First-principles data

amorphous InGaZnO4 of low density (4.75 g/cm³), In atom (bonded to 5 O at 2.06 to 2.23 Å), defect-free, quenched sample 1; r2SCAN with semicore states (remark: such values missed their lab check, which had only other elements; a learned potential made the glass); quadrupole coupling C_Q of ¹¹⁵In: 468 MHz